Calculated properties

Formula & System & Theory & Remark & Result \\
\hline
free pair of neutral hydrogen and lanthanum atoms & lowest state found, referenced to the free atoms & scalar-relativistic CCSD(T) & not checked against measurements & V(r = 0.8 Å) 34.11 eV; V(r = 0.9 Å) 21.09 eV; V(r = 1 Å) 12.88 eV; V(r = 1.1 Å) 7.591 eV; V(r = 1.2 Å) 4.098 eV; V(r = 1.3 Å) 1.727 eV \\
free pair of neutral chlorine and platinum atoms & lowest state found, referenced to the free atoms & scalar-relativistic MP2 & not checked against measurements; lacks spin-orbit coupling, which matters here & V(r = 1 Å) 132.2 eV; V(r = 1.1 Å) 80.61 eV; V(r = 1.2 Å) 49.03 eV; V(r = 1.3 Å) 29.18 eV; V(r = 1.4 Å) 16.51 eV; V(r = 1.5 Å) 8.402 eV \\
free pair of neutral manganese and rhodium atoms & lowest state found, referenced to the free atoms & scalar-relativistic LDA & not checked against measurements & V(r = 0.25 Å) 11380.9 eV; V(r = 0.3 Å) 7339.6 eV; V(r = 0.35 Å) 4919.7 eV; V(r = 0.4 Å) 3425.1 eV; V(r = 0.45 Å) 2447.3 eV; V(r = 0.5 Å) 1795.5 eV \\
free pair of neutral boron and oxygen atoms & lowest state found, referenced to the free atoms & scalar-relativistic PBE0 & not checked against measurements & V(r = 0.05 Å) 8368.1 eV; V(r = 0.07 Å) 5372.0 eV; V(r = 0.1 Å) 3242.3 eV; V(r = 0.125 Å) 2298.1 eV; V(r = 0.15 Å) 1694.8 eV; V(r = 0.2 Å) 994.5 eV \\
free pair of neutral calcium and nickel atoms & lowest state found, referenced to the free atoms & scalar-relativistic ωB97M-V & not checked against measurements & V(r = 0.5 Å) 1049.3 eV; V(r = 0.6 Å) 546.5 eV; V(r = 0.7 Å) 295.5 eV; V(r = 0.8 Å) 169.5 eV; V(r = 0.9 Å) 102.0 eV; V(r = 1 Å) 62.62 eV \\
an isolated pair of neutral Ru and Ir atoms & lowest electronic state found, relative to the separate atoms & scalar-relativistic MP2 & not checked against measurements & V(r = 0.4 Å) 7681.4 eV; V(r = 1 Å) 241.2 eV \\
free pair of neutral nickel and copper atoms & lowest state found, referenced to the free atoms & scalar-relativistic PBE0 & not checked against measurements & V(r = 1.2 Å) 30.39 eV; V(r = 1.3 Å) 18.12 eV; V(r = 1.4 Å) 10.52 eV; V(r = 1.5 Å) 5.789 eV; V(r = 1.6 Å) 2.811 eV; V(r = 1.8 Å) -0.265 eV \\
free pair of neutral lithium and magnesium atoms & lowest state found, referenced to the free atoms & scalar-relativistic ωB97M-V & not checked against measurements & V(r = 1.2 Å) 9.073 eV; V(r = 1.3 Å) 7.140 eV; V(r = 1.4 Å) 5.693 eV; V(r = 1.5 Å) 4.557 eV; V(r = 1.6 Å) 3.643 eV; V(r = 1.8 Å) 2.314 eV \\